CsInVCl6 (P312) was studied in DFT (LDA) (remark: not the ground state), where its largest local magnetic moment (spin contribution) equals 2.392 μ_B.

As measured, GdAlO3 (Pnma) has an ordered moment of 6.1 μB (for Gd, below 0.83 of the Néel temperature, neutron diffraction). gadolinium orthoaluminate perovskite was studied in LDA+U, where its largest local magnetic moment (spin contribution) equals 6.862 μ_B.

KVS2O8 (R-3) was studied in LDA+U, where its largest local magnetic moment (spin contribution) equals 1.877 μ_B.

Within DFT-PBEsol, elpasolite Cs2NaCeCl6 is found to have a largest local magnetic moment (spin contribution) of 0.967 μ_B.

Within vdW-DF2, Ti2VO6 (P42/mnm) is found to have a largest local magnetic moment (spin contribution) of 0.836 μ_B.

Within DFT-r2SCAN, CuPbF6 (P-1) is found to have a largest local magnetic moment (spin contribution) of 0.808 μ_B.

GdCuO2 (P63/mmc) was studied in DFT-r2SCAN, where its largest local magnetic moment (spin contribution) equals 6.916 μ_B.

Rb11SrK4Zn8Ge8 (Cm) was studied in MS0 (remark: doubtful), where its largest local magnetic moment (spin contribution) equals 0.011 μ_B.

Within mTASK, a P dopant on a Se site (next to 4 Zn) in MgZnSSe (Cm) (11.1% P) is found to have a largest local magnetic moment (spin contribution) of 0.220 μ_B.

Within DFT-PBEsol, a neutral Ru-on-Ga antisite in MnRuNiGa (F-43m) (32-atom cell) (remark: doubtful) is found to have a largest local magnetic moment (spin contribution) of 3.053 μ_B.

Within DFT-PBEsol, the (100) surface of TiMnO4 (I-4m2) (5.6 Å film) is found to have a largest local magnetic moment (spin contribution) of 2.279 μ_B.

The (010) surface of Na2Li2NpO5 (Cm) (9.0 Å film) was studied in PBEsol+U, where its largest local magnetic moment (spin contribution) equals 1.018 μ_B.